Within GGA-PBEsol, Cu1 O3 Sn1 (R32) is found to have an energy of formation of -1.16 eV per atom.